an O vacancy with added F near the interface of amorphous ZrO2 on amorphous Al2O3, 0.1 Å into the amorphous Al2O3 from interface 1
functional: DFT (r2SCAN)
remark: one site in one model; the glass itself may hold the carrier; the same calculation in HSE06 missed its lab check
transition level above valence band of amorphous ZrO2 (+1/0): 3.85 eV

an O vacancy with added H near the interface of amorphous ZrO2 on amorphous SiO2, 0.3 Å into the amorphous ZrO2 from interface 1
functional: DFT (r2SCAN)
remark: one site in one model; a metastable level in HSE06; includes a wider rearrangement of the stack; its depth differs with its charge; the same calculation in HSE06 missed its lab check
transition level above valence band of amorphous ZrO2 (0/-1): 2.74 eV